Calculated properties

Task: estimate the HSE06 result for RbAgCdSe₂ (I4̄m2, no. 119).
Answer: calculated band gap 1.56 eV

Task: estimate the MACE-MPA-0 (machine-learned potential) result for Zn₂Cd₂SeTe₃ (R3m, no. 160) (superlattice period 2 + 2).
Answer: volume 31.5 Å³/atom

Q: What does r2SCAN give for MoWPt₂Pd₂ (Pmm2, no. 25) (superlattice period 1 + 1)?
A: The energy of formation is -0.24 eV/atom.

Q: What does PET-OMat-S (machine-learned potential) give for NbCoSi (F-43m)?
A: The volume is 15.0 Å³/atom.

Task: estimate the PBEsol result for RhNi₃ (I4/mmm, no. 139).
Answer: calculated band gap 0.00 eV

Q: What does SevenNet-l3i5 (machine-learned potential) give for FePtAuCu (I4̄m2, no. 119)?
A: The energy of formation is -0.12 eV/atom.

Q: What does HSE06 give for Ba₂ZnHgO₄ (P2/m, no. 10) (superlattice period 1 + 1)?
A: The median energy of the optical transitions is 8.677 eV.

Task: estimate the PBEsol result for FeNiAu₂ (P4mm, no. 99).
Answer: density of states within about 0.4 eV of the Fermi level 0.793 states/eV per atom, spin polarisation near the Fermi level -57.92 % and largest spin moment on one atom 2.767 μB

Task: estimate the r²SCAN+D4 result for SrAlBi₂ (P4/mmm, no. 123).
Answer: density of states within about 0.4 eV of the Fermi level 0.408 states/eV per atom

Task: estimate the PET-OMAD-S (machine-learned potential) result for CaLaTeSe (P4mm) (2 + 2 superlattice).
Answer: energy of formation -1.70 eV/atom

Task: estimate the PBEsol result for AgCuZrS3 (Cmcm) (remark: doubtful).
Answer: mean electron mass 0.51 m_e

Q: What does PET-OMat-S (machine-learned potential) give for TaNbIr₆ (P3̄m1, no. 164) (superlattice period 2 + 2)?
A: The energy of formation is -0.64 eV/atom.